DFT results

## C16H24Br4CuN2 (No. 5), on the lattice of C16H24Cl4CuN2
rVV10 results
orientationally averaged effective hole mass (harmonic average): 4.347 mₑ
max. atomic spin moment ms: 0.424 Bohr magnetons

## C4H8N10O8 (P-1), +1.6% biaxial strain in the (010) plane
rVV10 results
orientationally averaged effective hole mass (harmonic average): 6.326 mₑ
elastic strain energy: 0.421 meV atom⁻¹
mean in-plane stress σ∥ (positive = tensile): 0.414 GPa

## MnO6RaTe (No. 149), at 4 GPa
DFT (PBEsol) results
orientationally averaged effective hole mass (harmonic average): 2.894 mₑ
max. atomic spin moment ms: 2.657 Bohr magnetons
MAE per atom (> 0 for easy axis): -0.009 meV atom⁻¹
magnetocrystalline anisotropy energy per unit volume (positive values favor an easy axis): -0.100 MJ/m³
orbital magnetic moment μL of the most magnetic species: -0.025 Bohr magnetons

## ordered In0.75Ga0.25PO4 (No. 5)
MN15-L results
remark: doubtful
orientationally averaged effective hole mass (harmonic average): 2.391 mₑ

## Al3As3Ga3PSb2 (No. 8), -1.5% uniaxial strain along [100]
DFT (PBEsol) results
orientationally averaged effective hole mass (harmonic average): 0.153 mₑ
elastic strain energy: 1.798 meV atom⁻¹
uniaxial stress (tension positive): -1.525 GPa

## BeCuGaSe3 (Cc)
TPSS results
remark: doubtful
orientationally averaged effective hole mass (harmonic average): 0.378 mₑ

## AlO6SbZn2 (No. 146)
optB88-vdW results
orientationally averaged effective hole mass (harmonic average): 2.967 mₑ

## Ag3CuS2 (I41/a), +1.6% biaxial strain in the (001) plane, other dimensions held
DFT (r2SCAN) results
remark: doubtful
orientationally averaged effective hole mass (harmonic average): 0.735 mₑ

## BaBiO6P (No. 149)
PBEsol+D3(BJ) results
remark: doubtful
orientationally averaged effective hole mass (harmonic average): 4.489 mₑ

## MgSiAsP (C2), C2 order
MGGAC results
orientationally averaged effective hole mass (harmonic average): 0.398 mₑ

## La2O6SrTi (No. 148), on the lattice of SrLa2SnO6
DFT (r2SCAN) results
orientationally averaged effective hole mass (harmonic average): 1.645 mₑ
Voigt–Reuss–Hill shear modulus: 48.16 GPa
polycrystalline Young's modulus (Hill): 119.9 GPa
stiffness matrix element C11: 177.7 GPa
stiffness matrix element C12: 61.93 GPa

## Mg3N2OZn (No. 123)
TM results
remark: doubtful: the gap is so narrow that the bands may be inverted
orientationally averaged effective hole mass (harmonic average): 1.193 mₑ

## Pt3S8Zr (No. 164)
v2-sregTM results
remark: doubtful: the gap is so narrow that the bands may be inverted
orientationally averaged effective hole mass (harmonic average): 1.451 mₑ

## LaMoN3 (No. 11)
GAM results
remark: doubtful
orientationally averaged effective hole mass (harmonic average): 1.644 mₑ

## Te2Se (P63mc), -1.5% uniaxial strain along [0001]
rev-vdW-DF2 results
remark: doubtful: the gap is so narrow that the bands may be inverted
orientationally averaged effective hole mass (harmonic average): 0.209 mₑ

## C6H6S6 (P21/c), at 3 GPa
vdW-DF-cx results
remark: doubtful
orientationally averaged effective hole mass (harmonic average): 3.772 mₑ